First-principles data

Lu2Hf2O7 (C2/m), on the lattice of La2Hf2O7 / DFT (PBEsol) / theoretical band-gap energy 3.71 eV
CuInSiS4 (I-4), on the lattice of CuInSiSe4 / DFT (PBEsol) / theoretical band-gap energy 0.94 eV
MgCd2PClI2 (Pm), on the lattice of MgCd2AsClI2 / DD-r²SCANH / theoretical band-gap energy 3.23 eV
MgCd2HgTe4 (P-42m), at 1 GPa / HSE06 hybrid DFT / theoretical band-gap energy 1.50 eV
Zr5Co4Cu (P4/mmm) / HSE06 hybrid DFT / theoretical band-gap energy 0.00 eV
TiNiGa (P-62m), (10-10)-plane biaxial strain: +1%, cell clamped out of plane / r2SCAN meta-GGA / theoretical band-gap energy 0.00 eV
IrPS (P2_13), [001] axis strained uniaxially by +2.4% / r2SCAN meta-GGA / theoretical band-gap energy 2.11 eV
Ca3Cd2Cu2As4 (P-3m1), -2.25% (11-20) biaxial strain / DFT-LDA (remark: doubtful: the gap is so narrow that the bands may be crossed or inverted) / theoretical band-gap energy 0.03 eV
NiPt (R-3m), +1.5% (10-10) biaxial strain / DFT-LDA / theoretical band-gap energy 0.00 eV; vs experimental value: unstrained Pt0.5Ni0.5 (alloy, disordered fcc, Fm-3m): band gap = 0 eV (a metal, no gap)
Al4Pt2GaGe (P-6m2) / HSE06 hybrid DFT / theoretical band-gap energy 0.00 eV
SrCa2Bi2 (P-3m1) / r²SCAN+SOC / theoretical band-gap energy 1.16 eV
MgScCu2 (Fm-3m), -1% (111) biaxial strain / HSE06 hybrid DFT / theoretical band-gap energy 0.00 eV
In2SbBi (I-42d) / HSE06 hybrid DFT / theoretical band-gap energy 0.00 eV
Cd3SnSeTe3 (R3m), on the lattice of Cd3ZnSeTe3 / HSE06 hybrid DFT / theoretical band-gap energy 0.80 eV
NiSiP (F-43m) / WC / theoretical band-gap energy 0.00 eV
In4AlP4As (Imm2), +3% (010) biaxial strain / r²SCAN+D3(BJ) / theoretical band-gap energy 0.87 eV
Mo6RuNi (Pm-3) / MS1 / theoretical band-gap energy 0.00 eV
InAlSb2 (R3m), [11-20] axis strained uniaxially by +1.6% / r2SCAN meta-GGA / theoretical band-gap energy 0.68 eV
TaN (P-62m), -0.8% (0001) biaxial strain / HSE06 hybrid DFT / theoretical band-gap energy 0.00 eV; vs experimental value: unstrained TaN (ε, hexagonal, P-62m): band gap = 0 eV (a metal, no gap)
Sn3Ge5 (Cm), +2% (001) biaxial strain / DFT (PBEsol) / theoretical band-gap energy 0.00 eV
CaMg2Bi2 (P-3m1), -0.75% (0001) biaxial strain / vdW-DF3-opt2 / theoretical band-gap energy 0.68 eV
Li3YAs2 (P-3m1) / r2SCAN meta-GGA / theoretical band-gap energy 0.48 eV
Rb2NaAlCl6 (Fm-3m) / HSEsol / theoretical band-gap energy 5.52 eV
Ga3AsSb2 (P3m1), under an applied pressure of 4 GPa / r2SCAN meta-GGA / theoretical band-gap energy 0.00 eV
NbCo2Zn (Fm-3m), -1.2% (001) biaxial strain / HSE06 hybrid DFT / theoretical band-gap energy 0.00 eV
Ta3Nb3As3Sb2P (C2) / HISS / theoretical band-gap energy 0.00 eV
NbCrC2 (P4/mmm) / AM05 / theoretical band-gap energy 0.00 eV
HfSnPtSe6 (R3), under an applied pressure of 3 GPa / HSE06+D3(BJ) / theoretical band-gap energy 0.70 eV
Cd4HgSeTe4 (I-4), [110] axis strained uniaxially by -1.2% / DFT (PBEsol) / theoretical band-gap energy 0.26 eV
Na2ThAs2 (P-3m1) / DD-r²SCANH / theoretical band-gap energy 2.12 eV
KAcSnPbSe4 (I-4m2) / optB86b-vdW / theoretical band-gap energy 0.45 eV
AgZnScSe3 (Cm) / OFR2 / theoretical band-gap energy 1.46 eV